Calculated properties

Formula, Space group, Case, Theory, Remark, Result, expt.
Rb2PoI6, I4/m, -, SG4, -, bulk modulus 8 GPa, -
NaCu3TiS4, P-43m, -, PET-OMat-S (machine-learned potential), -, volume 20.0 Å³/atom, -
Nb5VIn2, I4/mmm, -, HSE, -, calculated bandgap 0.00 eV, -
hexagonal close-packed iridium, -, -, OFR2, -, calculated bandgap 0.00 eV, "Ir (phase not stated): band gap = 0 eV (metallic, no gap)"
TiGeSi2O8, Immm, +1.6% (001) biaxial strain, r²SCAN+D3(BJ), -, volume 9.0 Å³/atom, -
PtAg5, P2/m, -, optB88-vdW, -, mean density of states in a window of roughly ±0.4 eV centred on E_F 0.271 states/eV per atom, -
AuCuIn2O4, P-6m2, -, LAK, -, CBM effective mass 0.45 m0, -
CaInSnH, P3m1, -, HISS, -, θ_D from elastic constants 258.0 K, -
Nb2W5, R-3m, -0.5% (0001) biaxial strain, PET-MAD-S 1.6 (machine-learned potential), without LO-TO splitting, top zone-centre optical mode 207 cm-1, -
VNi2Ag, P4/mmm, at the lattice parameters of VPd2Ag, HSE, without LO-TO splitting, top zone-centre optical mode 238 cm-1, -
NbNi2Ag, P4/mmm, -, MACE-MPA-0 (machine-learned potential), -, volume 14.7 Å³/atom, -
Ti2Nb2N3, C2/m, -, r²SCAN, -, electrical resistivity at 300 K 49.7 uOhm cm, -
WMoRhPt, Pmmm, -, GGA-PBEsol, without LO-TO splitting, top zone-centre optical mode 214 cm-1, -
MgCdS2, R-3m, -, HSE, -, calculated smallest direct gap 2.584 eV, -
ZrAuGa, F-43m, -, HSEsol, -, calculated bandgap 0.90 eV, -
GaAl4PSb4, R3m, -, r²SCAN, -, harmonic average of the effective mass of holes over crystal directions 0.189 m0, -